Crystal, Space group, Case, Functional, Remark, Result
Cu2ZnGeTe4, I-4, "manganese dopant on a germanium site, 1 in 4", DFT (LDA), "doubtful: the moment doesn't fit the electron count, so bands are partly filled on this k-mesh", total spin moment per cell 3.394 μB; largest atomic spin magnetic moment 3.969 μB
Y2MnS4, Cmc21, "neutral yttrium-site vacancy (7-fold site), 28-atom cell", DFT-r2SCAN, not the ground state, total spin moment per cell 17 μB; largest atomic spin magnetic moment 4.399 μB
spinel nickel orthogermanate, -, "selenium dopant on a nickel site, 25% Se", DFT-PBEsol, doubtful, total spin moment per cell 0.243 μB; largest atomic spin magnetic moment 0.071 μB
AmCl3, P63/m, "neutral Li interstitial, 24-atom cell", PBEsol+SOC, -, total spin moment per cell 34.84 μB; largest atomic spin magnetic moment 5.788 μB; largest magnitude of the atomic orbital moment μL 1.603 μB
MgAl2O4 (magnesium aluminum oxide), Cmcm, "iron dopant on a magnesium site, 1 in 6", PBEsol+SOC, -, total spin moment per cell 3.999 μB; largest atomic spin magnetic moment 3.527 μB; largest magnitude of the atomic orbital moment μL 0.070 μB
Cs3RbK2Sb2, P3m1, "Ca substituting for K (site 1 of 2), 1 in 8", DFT-HSE06, doubtful, total spin moment per cell 1 μB
BiInF6, R-3, "neutral In vacancy, 32-atom cell", DFT (LDA), -, total spin moment per cell 3 μB; largest atomic spin magnetic moment 0.275 μB
chalcopyrite AgAlSe2, I-42d, "P substituting for Se, 1 in 16", DFT-r2SCAN, -, total spin moment per cell 1 μB; largest atomic spin magnetic moment 0.299 μB
GaAl5PAs5, Pmm2, "neutral aluminum-on-arsenic antisite (site 5 of 5), 24-atom cell", DFT-PBEsol, "doubtful: the moment doesn't fit the electron count, so bands are partly filled on this k-mesh", total spin moment per cell 1 μB; largest atomic spin magnetic moment 0.180 μB
PuAl2, Fd-3m, "neutral Al vacancy, 24-atom cell", AM05, doubtful, total spin moment per cell 0.010 μB; largest atomic spin magnetic moment 4.767 μB
Na2FeBr4, Cmmm, "chlorine dopant on a bromine site (5-fold site), 12.5% Cl", DFT-HSE06, -, total spin moment per cell 8 μB; largest atomic spin magnetic moment 3.718 μB
CuIn4AlO8, F-43m, "neutral oxygen-site vacancy (next to 1 Cu and 3 In), 28-atom cell", DFT-HSE06, -, total spin moment per cell 0.000 μB; largest atomic spin magnetic moment 0.000 μB
Na4UO5, I4/m, "vanadium dopant on a uranium site, 1 in 4", DFT-PBEsol, -, total spin moment per cell 1 μB; largest atomic spin magnetic moment 0.226 μB
wurtzite ZnSe, P63mc, "Re substituting for Zn, 1 in 24", mBEEF, -, total spin moment per cell 1 μB; largest atomic spin magnetic moment 0.660 μB
VMoNbS6, -, "neutral sulfur-site vacancy (next to 1 Nb and 2 V) in a sheet, 27-atom cell", DFT-r2SCAN, "doubtful: the moment doesn't fit the electron count, so bands are partly filled on this k-mesh", total spin moment per cell 3.534 μB; largest atomic spin magnetic moment 0.814 μB
alpha-TeO2, P41212, "H substituting for O, 1 in 16", optPBE-vdW, -, total spin moment per cell 1 μB; largest atomic spin magnetic moment 0.302 μB
GaBP2, Pmc21, "neutral gallium interstitial, 32-atom cell", DFT (LDA), doubtful, total spin moment per cell 0.222 μB; largest atomic spin magnetic moment 0.055 μB
Cs2BaCd2Se4, C2/m, "chlorine dopant on a selenium site (3-fold site), 1 in 12", AM05, "doubtful: the moment doesn't fit the electron count, so bands are partly filled on this k-mesh", total spin moment per cell 0.893 μB; largest atomic spin magnetic moment 0.114 μB
Ga2Al3N5, I-4m2, "neutral Ga vacancy, 50-atom cell", DFT-r2SCAN, -, total spin moment per cell 3 μB; largest atomic spin magnetic moment 0.579 μB
FeSb4, C2221, "neutral nitrogen at an interstitial site, 30-atom cell", DFT-r2SCAN, -, total spin moment per cell 1 μB; largest atomic spin magnetic moment 1.440 μB
Ra2YOsO6, I4/mmm, "neutral yttrium-on-radium antisite, 40-atom cell", GAM, not the ground state, total spin moment per cell 11 μB; largest atomic spin magnetic moment 1.881 μB
NaO, P63/mmc, "N substituting for O, 1 in 16", optB88-vdW, -, total spin moment per cell 1.001 μB; largest atomic spin magnetic moment 0.461 μB
Mg2ZnS2Se, Cmc21, "bismuth dopant on a zinc site, 1 in 8", r2SCAN+D4, -, total spin moment per cell 1 μB; largest atomic spin magnetic moment 0.313 μB
pyrochlore indium digermanate, -, "strontium dopant on an indium site, 1 in 8", DFT (LDA), -, total spin moment per cell 0.999 μB; largest atomic spin magnetic moment 0.069 μB